With r2SCAN+rVV10, we obtain for the reaction P(SiH3)3(g) → P(SiH3)2* + SiH3* (dissociative adsorption) at two neighbouring rebonded atoms at a step's foot (bare Si and bare Si) on otherwise H-passivated Si(001)-2×1 surface with rebonded SB steps (4.73 nm² cell) an interatomic distance of the newly created P-Si bond in the reaction product of 2.27 Å and an interatomic distance of the newly created Si-Si bond in the reaction product of 2.35 Å.